Na2OsO4 (space group P-62m); r2SCAN meta-GGA; average QTAIM charge of Na 0.89 e; average QTAIM charge of Os 2.49 e; average QTAIM charge of O -1.07 e
orthorhombic V4MoSn (space group Cmmm); r2SCAN meta-GGA; average QTAIM charge of V 0.36 e; average QTAIM charge of Mo -0.64 e; average QTAIM charge of Sn -0.81 e
Tm2Al3Si2 (space group C2/m); r2SCAN meta-GGA; average QTAIM charge of Tm 1.39 e; average QTAIM charge of Al 0.34 e; average QTAIM charge of Si -1.90 e
VMnFeGe (space group F-43m); r2SCAN meta-GGA; average QTAIM charge of V 0.98 e; average QTAIM charge of Mn -0.16 e; average QTAIM charge of Fe -0.43 e; average QTAIM charge of Ge -0.38 e
Cu(O2)F3 (space group P2/m); r²SCAN+rVV10; average QTAIM charge of Cu 1.72 e; average QTAIM charge of O 0.06 e; average QTAIM charge of F -0.61 e
orthorhombic Pd7Cu2Au3 (space group Fmmm); r2SCAN meta-GGA; average QTAIM charge of Pd -0.01 e; average QTAIM charge of Cu 0.38 e; average QTAIM charge of Au -0.22 e
tetragonal LaFePdSi2 (space group I-4m2); r2SCAN meta-GGA; average QTAIM charge of La 1.54 e; average QTAIM charge of Fe 0.16 e; average QTAIM charge of Pd -0.95 e; average QTAIM charge of Si -0.38 e
rhombohedral Ba4Nb2WO12 (space group R3m); r2SCAN meta-GGA; average QTAIM charge of Ba 1.62 e; average QTAIM charge of Nb 2.79 e; average QTAIM charge of W 3.06 e; average QTAIM charge of O -1.26 e
tetragonal CaAc2Si2 (space group P4/mbm); r2SCAN meta-GGA; average QTAIM charge of Ca 1.25 e; average QTAIM charge of Ac 1.25 e; average QTAIM charge of Si -1.72 e
orthorhombic Zr5Ge2Bi2 (space group Cmce); r2SCAN meta-GGA; average QTAIM charge of Zr 1.25 e; average QTAIM charge of Ge -1.69 e; average QTAIM charge of Bi -1.43 e
triclinic KCo(SO4)2 (space group P-1); r²SCAN+U; average QTAIM charge of K 0.91 e; average QTAIM charge of Co 1.89 e; average QTAIM charge of S 4.10 e; average QTAIM charge of O -1.37 e
orthorhombic ZrFe2Al5 (space group Cmme); r2SCAN meta-GGA; average QTAIM charge of Zr 0.80 e; average QTAIM charge of Fe -1.56 e; average QTAIM charge of Al 0.46 e
trigonal BaPtSeO6 (space group P312); r2SCAN meta-GGA; average QTAIM charge of Ba 1.72 e; average QTAIM charge of Pt 1.65 e; average QTAIM charge of Se 2.79 e; average QTAIM charge of O -1.03 e
monoclinic SnSb4Se7 (space group P2_1/m); r²SCAN+rVV10; average QTAIM charge of Sn 0.94 e; average QTAIM charge of Sb 0.99 e; average QTAIM charge of Se -0.70 e
monoclinic CsPbAcSe3 (space group P2_1/m); r²SCAN+rVV10; average QTAIM charge of Cs 0.81 e; average QTAIM charge of Pb 0.68 e; average QTAIM charge of Ac 1.99 e; average QTAIM charge of Se -1.16 e
tetragonal BaAu3Ga (space group P4/nmm); r2SCAN meta-GGA; average QTAIM charge of Ba 1.41 e; average QTAIM charge of Au -0.62 e; average QTAIM charge of Ga 0.46 e
Ba4As2IBr (space group P2/m); r²SCAN+rVV10; average QTAIM charge of Ba 1.36 e; average QTAIM charge of As -1.87 e; average QTAIM charge of I -0.82 e; average QTAIM charge of Br -0.86 e
monoclinic Sr2CoPtO6 (space group P2_1/c); r²SCAN+U; average QTAIM charge of Sr 1.63 e; average QTAIM charge of Co 1.74 e; average QTAIM charge of Pt 1.79 e; average QTAIM charge of O -1.13 e
Sc3Ir2In4 (space group P-6); r2SCAN meta-GGA; average QTAIM charge of Sc 1.55 e; average QTAIM charge of Ir -1.84 e; average QTAIM charge of In -0.24 e
NiIr3 (space group C2/m); r2SCAN meta-GGA; average QTAIM charge of Ni 0.35 e; average QTAIM charge of Ir -0.12 e
orthorhombic LiRaLaS3 (space group Pnma); r²SCAN+rVV10; average QTAIM charge of Li 0.87 e; average QTAIM charge of Ra 1.53 e; average QTAIM charge of La 1.91 e; average QTAIM charge of S -1.44 e
orthorhombic Cr2FeNi (space group Pmmm); r2SCAN meta-GGA; average QTAIM charge of Cr 0.39 e; average QTAIM charge of Fe -0.03 e; average QTAIM charge of Ni -0.74 e
cubic YMgRhCu (space group F-43m); r2SCAN meta-GGA; average QTAIM charge of Y 1.60 e; average QTAIM charge of Mg 1.53 e; average QTAIM charge of Rh -2.05 e; average QTAIM charge of Cu -1.08 e
Y4N3 (space group Pm-3m); r2SCAN meta-GGA; average QTAIM charge of Y 1.65 e; average QTAIM charge of N -2.02 e